{"formula": "single Co adatom at a triangular-microfacet step edge (B step) on the (111) face of Ir", "xc": "transition-state theory on PBEsol with r2SCAN+rVV10's prefactor", "remark": "the same calculation in r2SCAN+rVV10 missed its lab check on barriers", "single-path rate of terrace migration by hopping at 25 °C [s⁻¹]": 1.3e+07, "single-path rate of terrace migration by hopping at 100 °C [s⁻¹]": 1.5e+08, "single-path rate of terrace migration by hopping at 250 °C [s⁻¹]": 2.3e+09, "single-path rate of terrace migration by hopping at 400 °C [s⁻¹]": 1.1e+10}
{"formula": "single antimony adatom at a close-packed step of V(110)", "xc": "transition-state theory on RPBE with PBEsol's prefactor", "remark": "the same calculation in r2SCAN+rVV10 missed its lab check on barriers", "single-path rate of terrace migration by hopping at 25 °C [s⁻¹]": 3.6e+09, "single-path rate of terrace migration by hopping at 100 °C [s⁻¹]": 1.2e+10, "single-path rate of terrace migration by hopping at 250 °C [s⁻¹]": 4.8e+10}
{"formula": "single indium adatom at a close-packed step of Rh(100)", "xc": "transition-state theory on PBEsol", "remark": "the same calculation in r2SCAN+rVV10 missed its lab check on barriers", "single-path rate of terrace migration by hopping at 25 °C [s⁻¹]": 1100, "single-path rate of terrace migration by hopping at 100 °C [s⁻¹]": 87000, "single-path rate of terrace migration by hopping at 250 °C [s⁻¹]": 1.3e+07, "single-path rate of terrace migration by hopping at 400 °C [s⁻¹]": 2.1e+08}
{"formula": "isolated Ru adatom on Pd(111) at an A step (square microfacet)", "xc": "transition-state theory on r2SCAN+rVV10 with PBEsol's prefactor", "remark": "this method missed its lab check on barriers; the adatom is metastable, as it's lower once it enters or rearranges the surface; the slab's magnetism may be an artefact", "single-path rate of terrace migration by hopping at 25 °C [s⁻¹]": 9.7e+10}
{"formula": "single Pd adatom at a triangular-microfacet step edge (B step) on the (111) face of Ag", "xc": "transition-state theory on RPBE with r2SCAN+rVV10's prefactor", "remark": "the same calculation in r2SCAN+rVV10 missed its lab check on barriers; only a scale, as the barrier is under 3 kT", "single-path rate of terrace migration by hopping at 25 °C [s⁻¹]": 3.9e+11, "single-path rate of terrace migration by hopping at 100 °C [s⁻¹]": 5.3e+11, "single-path rate of terrace migration by hopping at 250 °C [s⁻¹]": 7.6e+11, "single-path rate of terrace migration by hopping at 400 °C [s⁻¹]": 9.4e+11}
{"formula": "a single Ti adatom at an A step (with a square microfacet) of Cu(111)", "xc": "transition-state theory on RPBE with r2SCAN+rVV10's prefactor", "remark": "the same calculation in r2SCAN+rVV10 missed its lab check on barriers; the adatom is metastable, as it's lower once it enters or rearranges the surface; only a scale, as the barrier is under 3 kT", "single-path rate of terrace migration by hopping at 25 °C [s⁻¹]": 2.5e+11, "single-path rate of terrace migration by hopping at 100 °C [s⁻¹]": 3.5e+11, "single-path rate of terrace migration by hopping at 250 °C [s⁻¹]": 5.2e+11, "single-path rate of terrace migration by hopping at 400 °C [s⁻¹]": 6.5e+11}
{"formula": "single palladium adatom at a close-packed step of Mo(110)", "xc": "transition-state theory on RPBE with r2SCAN+rVV10's prefactor", "remark": "the same calculation in r2SCAN+rVV10 missed its lab check on barriers", "single-path rate of terrace migration by hopping at 25 °C [s⁻¹]": 200000, "single-path rate of terrace migration by hopping at 100 °C [s⁻¹]": 4.8e+06, "single-path rate of terrace migration by hopping at 250 °C [s⁻¹]": 1.8e+08, "single-path rate of terrace migration by hopping at 400 °C [s⁻¹]": 1.3e+09}
{"formula": "single gold adatom at a close-packed step of W(110)", "xc": "transition-state theory on RPBE with r2SCAN+rVV10's prefactor", "remark": "the same calculation in r2SCAN+rVV10 missed its lab check on barriers; the search for paths was incomplete; a saddle lies slightly off the traced path", "single-path rate of terrace migration by hopping at 25 °C [s⁻¹]": 6.8e+08, "single-path rate of terrace migration by hopping at 100 °C [s⁻¹]": 2.9e+09, "single-path rate of terrace migration by hopping at 250 °C [s⁻¹]": 1.6e+10, "single-path rate of terrace migration by hopping at 400 °C [s⁻¹]": 4e+10}